Simulation summary

We ran DFT (r2SCAN) on Ho on top of BeTe(110) and found that its interface energy is -2.17 J/m².